Computed values

| Crystal | Symmetry | Case | Theory | γ$_{surf}$ [J m⁻²] |
|---|---|---|---|---|
| D019 Mg$_{0.25}$Cd$_{0.75}$ | P6$_3$/mmc | (0001) surface plane | r2SCAN+rVV10 | 0.68 |